Calculated properties

With r2SCAN+rVV10, we obtain for Bi-doped, O-deficient anatase TiO$_{2}$ (2 Bi_Ti + 1 V_O in 16 f.u.) (most stable of the configurations tested, unstressed P$\bar{1}$ structure) (remark: not checked against measurements; the anatase cell is partly reconstructed) an average bond length at the Ti sites of 1.937 angstrom, an effective coordination number of Ti of 5.6, an average bond length at the Bi sites of 2.226 angstrom and an effective coordination number of Bi of 5. With r2SCAN+rVV10, we obtain for TiO$_{2}$ with a rutile-type crystal structure (I$\bar{4}$ film, (001) orientation, in-plane lattice interpolated 25% from unstrained toward WO$_{2}$) (remark: not checked against measurements; its symmetry isn't settled) an average bond length at the Ti sites of 1.957 angstrom, a minimum first-shell bond length R$_{min}$ of Ti of 1.893 angstrom, an effective coordination number of Ti of 5.8, a Δr$_{max}$(Ti) from the ideal site of 0.10 angstrom and a Δr$_{max}$(O) from the ideal site of 0.00 angstrom. With r2SCAN+rVV10, we obtain for rutile TiO2 with 1 Sr for Ti and 2 interstitial H in 16 formula units (lowest arrangement found, stress-free, space group P1) (remark: not checked against measurements; the rutile cell can't hold a distortion that may lower it) an average bond length at the Ti sites of 1.945 angstrom, a minimum first-shell bond length R$_{min}$ of Ti of 1.798 angstrom, an effective coordination number of Ti of 5.5, a Δr$_{max}$(Ti) from the ideal site of 0.28 angstrom, an average bond length at the Sr sites of 2.329 angstrom and a minimum first-shell bond length R$_{min}$ of Sr of 2.297 angstrom. With r2SCAN+rVV10, we obtain for TiO$_{2}$ (anatase, 8 f.u.) with Ti partially replaced by 1 In and 1 Ta (most stable of the configurations tested, unstressed P$\bar{4}$2m structure) (remark: not checked against measurements) an average bond length at the Ti sites of 1.955 angstrom, an effective coordination number of Ti of 6, an average bond length at the In sites of 2.097 angstrom, an effective coordination number of In of 5.8, an average bond length at the Ta sites of 1.960 angstrom and an effective coordination number of Ta of 5.7. With r2SCAN+rVV10, we obtain for a rutile TiO$_{2}$ supercell (8 formula units) with 1 Nd substituting for Ti and 1 F for O (energetically preferred among sampled configurations, mechanically free, P1 structure) (remark: not checked against measurements; the rutile cell is partly reconstructed) an average bond length at the Ti sites of 1.920 angstrom, a minimum first-shell bond length R$_{min}$ of Ti of 1.776 angstrom, an effective coordination number of Ti of 5.3, a Δr$_{max}$(Ti) from the ideal site of 0.53 angstrom, an average bond length at the Nd sites of 2.340 angstrom and a minimum first-shell bond length R$_{min}$ of Nd of 2.261 angstrom. Calculations on TiO$_{2}$ with a rutile-type crystal structure ((110) film at +2% biaxial strain, space group Ima2) with r2SCAN+rVV10 (remark: not checked against measurements) yield an average bond length at the Ti sites of 1.959 angstrom, a minimum first-shell bond length R$_{min}$ of Ti of 1.850 angstrom, an effective coordination number of Ti of 5.7, a Δr$_{max}$(Ti) from the ideal site of 0.17 angstrom and a Δr$_{max}$(O) from the ideal site of 0.02 angstrom. With r2SCAN+rVV10, we obtain for a rutile TiO$_{2}$ supercell (8 formula units) containing 2 oxygen vacancies and 2 Ca substituting for Ti (lowest arrangement found, stress-free, space group Ima2) (remark: not checked against measurements; the rutile cell is probably only metastable; the rutile cell is partly reconstructed) an average bond length at the Ti sites of 1.884 angstrom, a minimum first-shell bond length R$_{min}$ of Ti of 1.783 angstrom, an effective coordination number of Ti of 4.7, a Δr$_{max}$(Ti) from the ideal site of 0.51 angstrom, an average bond length at the Ca sites of 2.363 angstrom and a minimum first-shell bond length R$_{min}$ of Ca of 2.300 angstrom. With r2SCAN+rVV10, we obtain for anatase TiO2 with 4 interstitial H and 1 Ti vacancy in 16 formula units (lowest arrangement found, stress-free, space group P-4) (remark: not checked against measurements) an average bond length at the Ti sites of 1.943 angstrom, a minimum first-shell bond length R$_{min}$ of Ti of 1.815 angstrom, an effective coordination number of Ti of 5.9, a Δr$_{max}$(Ti) from the ideal site of 0.10 angstrom, a Δr$_{max}$(O) from the ideal site of 0.27 angstrom and an average bond length at the H sites of 0.993 angstrom. Calculations on a brookite (TiO$_{2}$)_8 cell with 1 O missing and 2 Nd occupying Ti positions (most stable of the configurations tested, unstressed P$\bar{1}$ structure) with r2SCAN+rVV10 (remark: not checked against measurements; the brookite cell is probably only metastable; the brookite cell is partly reconstructed; the brookite cell's phonons weren't tested) yield an average bond length at the Ti sites of 1.883 angstrom, an effective coordination number of Ti of 4.6, an average bond length at the Nd sites of 2.375 angstrom and an effective coordination number of Nd of 6.8. Calculations on (Sr + Ta)-doped rutile TiO$_{2}$ (8-f.u. cell, Ti sites substituted with 1 Sr and 2 Ta) (lowest-energy config. found, stress = 0, SG Cm) with r2SCAN+rVV10 (remark: not checked against measurements) yield an average bond length at the Ti sites of 1.913 angstrom, a minimum first-shell bond length R$_{min}$ of Ti of 1.761 angstrom, an effective coordination number of Ti of 4.9, a Δr$_{max}$(Ti) from the ideal site of 0.42 angstrom, an average bond length at the Ta sites of 1.964 angstrom and a minimum first-shell bond length R$_{min}$ of Ta of 1.860 angstrom. With r2SCAN+rVV10, we obtain for rutile TiO2 with 2 Sc for Ti and 1 W for Ti in 8 formula units (lowest arrangement found, stress-free, space group Imm2) (remark: not checked against measurements) an average bond length at the Ti sites of 1.945 angstrom, a minimum first-shell bond length R$_{min}$ of Ti of 1.829 angstrom, an effective coordination number of Ti of 5.6, a Δr$_{max}$(Ti) from the ideal site of 0.19 angstrom, an average bond length at the Sc sites of 2.081 angstrom and a minimum first-shell bond length R$_{min}$ of Sc of 2.032 angstrom.